Simulation summary

Pd₂AuAg₂In₂ (space group C2/m, No. 12), (100)-oriented surface, 13.7 Å film; hybrid DFT (HSE06); density of states within about 0.2 eV of the Fermi level 0.272 states/eV per atom
Sc3RhGa2 (space group P4/mmm), (110) surface, 9.3 Å film; r²SCAN+D3(BJ)-ATM; density of states within about 0.2 eV of the Fermi level 0.671 states/eV per atom
Ru₂Rh₂NiAl₅ (space group P4mm, No. 99), (110)-oriented surface, 6.3 Å film; DFT (r2SCAN); density of states within about 0.2 eV of the Fermi level 0.471 states/eV per atom
Ta2Nb2CN3 (space group P-3m1), (11-20) surface, 7.7 Å film; DFT (r2SCAN); density of states within about 0.2 eV of the Fermi level 0.453 states/eV per atom
Ag₂Te₂Se (space group C2/m, No. 12), (100)-oriented surface, 10.4 Å film; vdW-DF2; density of states within about 0.2 eV of the Fermi level 0.431 states/eV per atom
Hf₂C (space group R3̄m, No. 166); DFT (r2SCAN); density of states within about 0.2 eV of the Fermi level 0.582 states/eV per atom; mean Fermi velocity 3.929 10⁵ m/s
SrMg₂Y (space group P4/mmm, No. 123), (110)-oriented surface, 11.1 Å film; r²SCAN+SOC; density of states within about 0.2 eV of the Fermi level 0.945 states/eV per atom
TbPdIn (space group P6̄2m, No. 189); HISS; density of states within about 0.2 eV of the Fermi level 0.423 states/eV per atom; spin polarisation near the Fermi level 2.47 %; largest spin moment on one atom 6.120 μB